Calculated properties

LDA gives a 2D form of Bi3Sb3SeS2Te6 (-1.6% biaxial strain in its plane) a strain-induced change in total energy of 4.162 meV per atom and an average in-plane stress (tensile positive) of -1.395 N/m.
PET-OMat-S (machine-learned potential) gives Ba2LaCu3O7 (space group Pmmm) (-1.5% biaxial strain in the (001) plane) a strain-induced change in total energy of 4.972 meV per atom and a mean in-plane stress σ_∥ (positive = tensile) of -3.847 GPa.